DFT results

As measured, LiSrAlF6 (P-31c) has an optical gap of 10.4 eV (optical absorption edge). Within r2SCAN0, LiSrAlF<sub>6</sub> (LiSAF) is found to have a computed smallest valence-to-conduction band separation at the same k-point of 11.12 eV. Within r2SCAN0, Cs<sub>2</sub>Hg<sub>3</sub>I<sub>8</sub> (cesium mercury iodide) [No. 8] is found to have a computed smallest valence-to-conduction band separation at the same k-point of 3.66 eV. Within G0W0 from r2SCAN, MgAl2O4 spinel [Fd-3m] (on the r2SCAN structure) is found to have a computed smallest valence-to-conduction band separation at the same k-point of 8.80 eV. In the lab, K2EuGeSe5 (P21/c) shows a band gap of 1.84 eV (monoclinic). Within r2SCANh, K2EuGeSe5 [P21/c] (on the r2SCAN+rVV10 structure) is found to have a computed smallest valence-to-conduction band separation at the same k-point of 1.07 eV. Experiment gives Pb4(BO3)2(SO4) (P21/c) a band gap of 4.03 eV (monoclinic). Within DD-RSH-CAM with spin-orbit coupling, Pb<sub>4</sub>(BO<sub>3</sub>)<sub>2</sub>(SO<sub>4</sub>) [No. 14] (at the r²SCAN equilibrium geometry) is found to have a computed smallest valence-to-conduction band separation at the same k-point of 5.27 eV. Within PBE0, defect chalcopyrite ZnGa<sub>2</sub>S<sub>4</sub> (at the r²SCAN equilibrium geometry) is found to have a computed smallest valence-to-conduction band separation at the same k-point of 4.22 eV. Measurements on Tb4GaSbS9 (Aea2) find a band gap of 2.44 eV (orthorhombic). Within AM05, Tb<sub>4</sub>GaSbS<sub>9</sub> [No. 41] (remark: 4f levels left out) is found to have a computed smallest valence-to-conduction band separation at the same k-point of 2.19 eV. Within DFT-HSE06, rhombohedral BiFeO<sub>3</sub> is found to have a computed smallest valence-to-conduction band separation at the same k-point of 3.57 eV. CuP<sub>2</sub> (copper phosphide) [No. 14] was studied in r2SCAN-L, where its computed smallest valence-to-conduction band separation at the same k-point equals 0.99 eV. In experiments on CdSiP2 (I-42d), the smallest direct gap is 2.71 eV (chalcopyrite, 90 K, thermoreflectance). Within revPBE, CdSiP<sub>2</sub> [No. 122] is found to have a computed smallest valence-to-conduction band separation at the same k-point of 1.51 eV. Within HSE06 with spin-orbit coupling, SrSeO<sub>4</sub> [No. 14] (at the r²SCAN equilibrium geometry) is found to have a computed smallest valence-to-conduction band separation at the same k-point of 5.99 eV. ZrSiO<sub>4</sub> [No. 141] was studied in HSEsol, where its computed smallest valence-to-conduction band separation at the same k-point equals 6.86 eV. Experimentally, Y2O3 (Ia-3) has a band gap of 5.6 eV (cubic). Within PBE0, cubic Y<sub>2</sub>O<sub>3</sub> [No. 206] (at the r²SCAN equilibrium geometry) is found to have a computed smallest valence-to-conduction band separation at the same k-point of 6.40 eV. In the lab, CrOCl (Pmmn) shows a band gap of 2.8 eV (bulk). CrOCl [No. 59] was studied in DFT-r2SCAN, where its computed smallest valence-to-conduction band separation at the same k-point equals 1.76 eV. Experiment gives FeP4 (P21/c) a band gap of 0.32 eV (monoclinic, 300 K, thermal gap, twice the resistivity activation energy, resistivity vs temperature). alpha-FeP4 [P21/c] (on the r2SCAN structure) was studied in CAM-B3LYP, where its computed smallest valence-to-conduction band separation at the same k-point equals 4.85 eV. Na<sub>3</sub>Sn<sub>2</sub>ClF<sub>6</sub> [No. 167] (at the r²SCAN equilibrium geometry) was studied in G0W0 from HSE06, where its computed smallest valence-to-conduction band separation at the same k-point equals 6.23 eV.